Calculated properties

interfacial P in the Rh(111)/SiO₂(0001) coincidence interface (crystalline SiO₂, α-quartz structure, O-terminated) (one solute atom per 0.81 nm², matched at 13:4 surface cells, rotated by 13.9°, SiO2 strained by -1.5% and -1.5%) was studied in RPBE (remark: the same calculation in r2SCAN missed its lab check; an idealized interface, with no sites tried inside the SiO2; a lower, rearranged form isn't counted; may depend strongly on the coverage; the fracture surfaces are metastable; the bare oxygen-rich face may have a lower form), where its Rice-Wang ΔW_sep per solute, solute retained on the cleaved Rh surface (< 0 embrittling) equals -0.65 eV.
Zr at a Σ = 13 (431)[1̄11] symmetric tilt GB in face-centred cubic Cu (one solute atom per 0.98 nm²) was studied in RPBE (remark: only its sign in r2SCAN was checked against measurements), where its free-surface minus interface segregation energy per solute atom (Rice-Wang, negative = embrittling), with the most stable site on either fracture surface equals 0.64 eV.
Within PBEsol, W incorporated on an interfacial Al lattice site in a commensurate Al₃Sc(111)/Ti(0001) heterostructure (one solute atom per 0.87 nm², matched at 1:4 surface cells, rotated by 0°, Ti strained by -1.6% and -1.6%) (remark: the same calculation in r2SCAN missed its lab check; an idealized interface, with no sites tried inside the Ti; the conductor would break within itself first) is found to have a Rice-Wang ΔW_sep per solute, solute retained on the cleaved Al₃Sc surface (< 0 embrittling) of 0.15 eV.
Within PBEsol, Co on the Mo site at the coincidence interface between tetragonal MoSi₂(110) and Ti-terminated TiN(111) (one solute atom per 0.71 nm², matched at 4:9 surface cells, rotated by 0.1°, TiN strained by 0.9% and 0.6%) (remark: the same calculation in r2SCAN missed its lab check; an idealized interface, with no sites tried inside the TiN; the conductor would break within itself first) is found to have a Rice-Wang ΔW_sep per solute, solute retained on the cleaved TiN surface (< 0 embrittling) of 2.54 eV.
Mo substituting for Ni at the Σ5 (310)[001] symmetric tilt grain boundary in fluorite NiSi2 (one solute atom per 0.92 nm²) was studied in RPBE (remark: not checked against measurements; may depend strongly on the coverage; the fracture surfaces are metastable; the cut leaves faces that lie above the crystal's plain ones), where its Rice-Wang ΔW_sep per solute, no solute migration to a better surface site after cleavage (< 0 embrittling) equals 0.51 eV.
the Σ5 (310)[001] symmetric tilt grain boundary in CsCl-type IrAl containing interstitial H (one solute atom per 0.85 nm²) was studied in RPBE (remark: not checked against measurements; on the faces it's nearly two separate defects), where its free-surface minus interface segregation energy per solute atom (Rice-Wang, negative = embrittling), with the most stable site on either fracture surface equals -0.93 eV.
Within RPBE, C at the fcc Au Σ5 (210)[001] symmetric tilt GB (one solute atom per 0.76 nm²) (remark: only its sign in r2SCAN was checked against measurements) is found to have a Rice-Wang ΔW_sep per solute, no solute migration to a better surface site after cleavage (< 0 embrittling) of -0.30 eV.
Sn solute at the (213̄1) twin boundary in hexagonal close-packed Ru (one solute atom per 0.93 nm²) was studied in RPBE (remark: only its sign in r2SCAN was checked against measurements), where its free-surface minus interface segregation energy per solute atom (Rice-Wang, negative = embrittling), with the most stable site on either fracture surface equals -1.81 eV.
As segregated at the Σ5 (210)[001] symmetric tilt grain boundary in bcc Mo (one solute atom per 0.89 nm²) was studied in r2SCAN (remark: only its sign was checked against measurements), where its Rice-Wang ΔW_sep per solute, no solute migration to a better surface site after cleavage (< 0 embrittling) equals -1.67 eV and its segregation-induced change in ideal work of fracture per unit area, solute staying at its as-cleaved site equals -0.30 J/m².
Within RPBE, C at the Cu(111)/W(110) coincidence interface (one solute atom per 1.11 nm², matched at 10:8 surface cells, rotated by 5.3°, W strained by -0.3% and -2.3%) (remark: the same calculation in r2SCAN missed its lab check; an idealized interface, with no sites tried inside the W; the conductor would break within itself first) is found to have a Rice-Wang ΔW_sep per solute, solute retained on the cleaved Cu surface (< 0 embrittling) of 1.72 eV.
Sn at the Ru/TiN coincidence phase boundary, (0001) plane of Ru against the N-terminated (111) plane of TiN (one solute atom per 1.01 nm², matched at 16:13 surface cells, rotated by 13.9°, TiN strained by 0.3% and 0.3%) was studied in PBEsol (remark: the same calculation in r2SCAN missed its lab check; an idealized interface, with no sites tried inside the TiN), where its Rice-Wang ΔW_sep per solute, solute retained on the cleaved TiN surface (< 0 embrittling) equals -2.34 eV.
Within r2SCAN+rVV10, Si at the CSL interface of Ru(0001) with two graphene layers (one solute atom per 0.82 nm², matched at 13:16 surface cells, rotated by 13.9°, graphene strained by -1% and -1%) (remark: the same calculation in r2SCAN missed its lab check; an idealized interface, with no sites tried inside the graphene) is found to have a Rice-Wang ΔW_sep per solute, solute retained on the cleaved Ru surface (< 0 embrittling) of -0.13 eV and a ΔW_sep (solute on the Ru fracture surface) of -0.03 J/m².